With r2SCAN on HSE06 geometries, we obtain for interstitial H next to interstitial N in monoclinic HfO2 (space group P21/c) (charge -1, spin 1/2, about C1 symmetry, nucleus: H with 1 N at 1.01 Å and 2 Hf at 2.45 to 2.51 Å, part of the defect, 1.01 Å from the atom with the most spin) (remark: this charge is never the stable one) an isotropic ¹H hyperfine coupling a of -38.1 MHz, an axial ¹H hyperfine coupling b (A∥ = a + 2b) of 20.9 MHz and a net spin on the atom (in its Voronoi cell) of 0.021 electrons.